Computed values

[HSE06 ΔSCF on r2SCAN+rVV10 geometries] (101)-oriented α-cristobalite SiO2 with a single-silanol surface concentration of 4.9 × 10¹⁴ cm⁻², O atom (in ClH2HfO2; bonded to H and Hf; one of 2 alike) of the adsorbed product of the step O-HfCl2(OH)* + H2O → O-HfCl(OH)2* + HCl (earlier: HfCl4 binds at O-H and loses Cl as HCl, then H2O replaces the grafted group's Cl with OH, releasing HCl), at a coverage of 0.61/nm² (remark: its lab check passed, but had no case like this; the product may have lower forms): BE(O 1s) relative to E_vac of the surface prior to adsorption (single-line experimental calibration) = 537.91 eV, oxygen 1s core-electron binding energy shift (ΔCEBE) from the same level in the substrate = -0.04 eV